DFT results

Compound  Case  Method  Remark  Result
a-In–Ga–Zn–O with cation ratio In:Ga:Zn = 10:1:1  O atom (bonded to 4 In; 3.44 Å from the defect) at interstitial H (charge +1; as a hydroxyl; nearest metals In at 2.6 Å, In at 2.6 Å, Ga at 2.7 Å, In at 3.1 Å and Zn at 3.2 Å)  HSE06 on r2SCAN geometries  such values missed their lab check; a learned potential made the glass  quadrupole coupling C_Q of ¹⁷O 1.72 MHz
ligand-exchange pathway from MoCl5 + SiH2Cl2 to MoHCl4 + SiHCl3 in the gas phase  -  ωB97M-V//ωB97X-D3(BJ) (ωB97X-V for some structures)  not checked against measurements  activation enthalpy at 298 K (from separated reactants, doublet path) 43.8 kJ/mol
W(110) (bare) against a-Si3N4 terminated by NH2 at 4.3 per nm² and NH at 4.3 per nm²  initial uptake of bis(cyclopentadienyl)dihydridomolybdenum after the inhibitor (dimethylamino)trimethylsilane (100 Pa; a full layer wherever it stays), p_precursor = 10 Pa  transition-state theory on r2SCAN+rVV10 (no better than guessing on published processes)  this method missed its lab check on sticking probabilities; first steps on ideal surfaces, not a film's selectivity; one patch of a glass that a learned potential made; the slab has a lower form; this approach missed its lab check on selectivity; uptake on W(110) is rough  log10 of the uptake rate on W(110) over that on Si3N4 (150 °C) 10.4; log10 of the uptake rate on W(110) over that on Si3N4 (250 °C) 8.5; log10 of the uptake rate on W(110) over that on Si3N4 (350 °C) 7.2
amorphous Ta2O5 with 4.7 OH per nm²  tetrakis(dimethylamido)molybdenum adsorbed, 1.27 nm² cell  r2SCAN+rVV10  one patch of a glass that a learned potential made; the slab has a lower form  change in the cell's dipole moment on adsorption (positive if its positive end points outward) 0.66 e Å; zero-point correction to the adsorption energy 0.30 eV; harmonic entropy of adsorption (250 °C, 1 bar) -318 J/(mol K)